{"formula": "transition state of the gas-phase ligand metathesis of WOCl4 with Ga(CH3)3 yielding WO(CH3)Cl3 and Ga(CH3)2Cl", "case": "singlet path, step 2 of 2", "xc": "ωB97X-D3(BJ)", "absolute value of the imaginary frequency [cm^-1]": 50, "overall charge on the first reactant's atoms by Hirshfeld (stockholder) partitioning [e]": -0.12}